formula; space group; system; functional; remark; result
gaseous Co(HCOO)Cp; -; -; ωB97M-V//ωB97X-D3(BJ); -; energy of the doublet relative to the quartet 36.8 kJ/mol
palladium triphosphide; #204; r2SCAN structure; r2SCAN+SOC; -; "ballistic-limit conductance per cross-sectional area, current crossing the (001) plane 0.297 ×10¹⁵ S/m²; ballistic-limit conductance per cross-sectional area, current crossing the (110) plane 0.297 ×10¹⁵ S/m²; ballistic-limit conductance per cross-sectional area, current crossing the (111) plane 0.299 ×10¹⁵ S/m²"
β-silicon nitride; -; Ge_Si defect, charge -1, spin 1/2, about Cs symmetry, nucleus: Si with 4 N at 1.73 to 1.74 Å, 4.51 Å from the atom with the most spin; DD-PBE0 on HSE06 geometries; this charge is never the stable one; atomic spin population (Voronoi partitioning) 0.005 electrons
rutile-type TiO2; -; (100) film at -3% biaxial strain, space group Pnnm, the ideal rutile cell's axes; PBEsol; the same calculation in PBEsol on the r2SCAN+rVV10 structure missed its lab check; "ε_∞,aa 7.39; clamped-ion permittivity along the b axis 6.96; ε_∞ along c 8.78"